Computed values

Sn2SiSe2S2 (space group Cm) was studied in PET-OMAD-S (machine-learned potential), where its modulus of rigidity (Hill average) equals 14.21 GPa, its Hill Young's modulus E_H equals 35.78 GPa, its ω_max(Γ) of the simulation cell equals 535.7 1/cm, its VRH Poisson's ratio equals 0.259, its polycrystalline longitudinal elastic wave velocity v_l equals 3.200 km s⁻¹ and its polycrystalline shear wave velocity equals 1.825 km s⁻¹.
Within DFT-r2SCAN, Y on the Sr site (YSr) in Bi2SrO6 (space group P-31m) (substituted fraction x = 1/6) is found to have a ΔE_sub of -1.65 eV.
Ag substituting for Si in high-pressure clinoenstatite (MgSiO3) (space group C2/c) (1 in 8) was studied in DFT-r2SCAN, where its M_tot per cell equals 1 μB and its largest local magnetic moment (spin contribution) equals 0.613 μB.
A neutral Zn vacancy in YPt2Zn (space group P4/mmm) (32-atom cell, from the pure elements) was studied in DFT-r2SCAN (remark: doubtful: it includes the strain energy of another functional's geometry), where its formation energy E_f equals 0.76 eV.
Within vdW-DF-C09, Y on the Sc site (YSc) in ScBr2I (space group C2/m) (substituted fraction x = 1/8) (remark: doubtful: it includes the strain energy of another functional's geometry) is found to have a ΔE_sub of -0.50 eV.
Ca on the La site (CaLa) in WFeLaNaO6 (space group P21) (substituted fraction x = 1/4) was studied in DFT-r2SCAN, where its lattice constant a equals 5.506 Å, its lattice parameter b equals 5.519 Å, its unit cell dimension c equals 7.822 Å, its average distance from the dopant site to its 8 nearest neighbors equals 2.527 Å and its relative change in volume per atom equals -1.660 %.
Within rVV10, SbSeCl (space group P21/m) is found to have a CBM effective mass of 0.28 m_e.
Within MS2, a neutral Rh vacancy in RhAl3 (space group P42/mnm) (32-atom cell) is found to have a DOS within ~0.4 eV of E_F of 0.234 states/eV per atom.
Within HISS, a nanosheet of Sb6Se4Te5 (space group C2/m) (2-layer-thick film) is found to have an E_vac − E_CBM of 4.59 eV.
Within DFT-PBEsol, a neutral Sr antisite on the Ti site (SrTi) in Ti3ScSr4O12 (space group Im-3m) (40-atom supercell, referenced to the pure elements) is found to have a formation energy E_f of 10.55 eV.
A-type terbium(III) oxide (10-11) (8.3 Å slab) was studied in DFT-PBEsol, where its magnetic moment per atom equals 2.46 μB per atom.
Ge3Si (space group C2) was studied in DFT-r2SCAN, where its lattice constant a equals 8.325 Å, its lattice parameter b equals 8.288 Å and its unit cell dimension c equals 7.011 Å.